Computed values

HfSn2S5Se (P3m1)
functional: r2SCAN+D3(BJ)
minimum optical phonon frequency ω_min at the Γ point (imaginary modes negative): 18.71 cm-1

BaNbBiO6 (P312)
functional: HSE06
minimum optical phonon frequency ω_min at the Γ point (imaginary modes negative): 54.09 cm-1

La3Zn2Ga intermetallic (P4/mmm), -0.75% (100) biaxial strain
functional: r2SCAN
minimum optical phonon frequency ω_min at the Γ point (imaginary modes negative): 59.19 cm-1

ScAcTeO6 (P312), uniaxially strained by -1% along [0001]
functional: MACE-MPA-0+D3(BJ) (machine-learned potential)
minimum optical phonon frequency ω_min at the Γ point (imaginary modes negative): 89.09 cm-1

tetragonal NbYO4, +1.6% (001) biaxial strain
functional: PBEsol
minimum optical phonon frequency ω_min at the Γ point (imaginary modes negative): 110.5 cm-1
average electronic part of the relative permittivity: 4.829
directionally averaged long-wavelength refractive index: 2.197
linear birefringence (e-ray index minus o-ray index): -0.080

CoCu8 (I4/mmm)
functional: PBEsol
minimum optical phonon frequency ω_min at the Γ point (imaginary modes negative): 153.6 cm-1

MgAuCuSn intermetallic (F-43m), cell parameters taken from MgNiCuSn
functional: PBEsol
minimum optical phonon frequency ω_min at the Γ point (imaginary modes negative): 117.6 cm-1

Cd4SnTe5 (Immm), on the lattice of Pb4SnTe5
functional: r2SCAN
minimum optical phonon frequency ω_min at the Γ point (imaginary modes negative): -62.62 cm-1